Task: estimate the GGA-PBE result for S incorporated on the P sublattice (S_P) in 2H-AlP (S doping level: 5.56%).
Answer: a 3.900 angstrom, c 6.320 angstrom, average distance from the dopant site to its 4 nearest neighbors 2.447 angstrom and atomic volume change ΔΩ/Ω0 -0.208 %

Q: What does r²SCAN give for Nb6O3Si2C (space group C2, monoclinic)?
A: The formation enthalpy is -0.95 eV per atom.

Task: estimate the HSEsol result for a (100) slab of CaHfO2Te (space group I4mm, tetragonal) (3.8 Å thick film).
Answer: VBM depth below vacuum 4.87 eV

Task: estimate the LDA result for a (010) slab of InSc2N3 (space group Immm, orthorhombic) (9.1 Å thick film).
Answer: conduction band minimum below the vacuum level 3.38 eV